Simulation summary

* orthorhombic Cl2I2Nb (#71): r²SCAN+rVV10 ΔH_f -1.12 eV per atom
* rhombohedral Ce3O6V (#148): r²SCAN+U ΔH_f -3.45 eV per atom